Compound, Case, Method, Remark, Result
gaseous SnF4(C2H4), name: (ethylene)tetrafluorotin, G0W0@ωB97X-D3(BJ)//ωB97X-D3(BJ), -, "BE of occupied level 1 (levels counted from the highest, degeneracies grouped) 12.1 eV"
gaseous HfEt(NMe2)2, name: bis(dimethylamido)(ethyl)hafnium, G0W0@ωB97X-D3(BJ)//ωB97X-D3(BJ), not checked against measurements, "BE of occupied level 1 (levels counted from the highest, degeneracies grouped) 5.8 eV; BE of occupied level 2 (levels counted from the highest, degeneracies grouped) 8.3 eV; BE of occupied level 3 (levels counted from the highest, degeneracies grouped) 8.6 eV; BE of occupied level 4 (levels counted from the highest, degeneracies grouped) 8.8 eV; BE of occupied level 5 (levels counted from the highest, degeneracies grouped) 11.0 eV; BE of occupied level 6 (levels counted from the highest, degeneracies grouped) 11.4 eV"
gaseous AlMe3, name: trimethylaluminium (TMA), G0W0@ωB97X-D3(BJ)//ωB97X-D3(BJ), -, "BE of occupied level 1 (levels counted from the highest, degeneracies grouped) 10.1 eV"
gaseous InF3(thf), name: trifluoro(tetrahydrofuran)indium, G0W0@ωB97X-D3(BJ)//ωB97X-D3(BJ), -, "BE of occupied level 1 (levels counted from the highest, degeneracies grouped) 11.9 eV"